We ran optB88-vdW on rhombohedral Sn4GeTe5 (R-3m) (remark: doubtful: so small a gap may close between the k-points) and found that its calculated band gap is 0.04 eV.
We ran DFT-r2SCAN on trigonal Lu2HfN3 (P-3m1) and found that its DOS within ~0.2 eV of E_F is 0.160 states/eV per atom.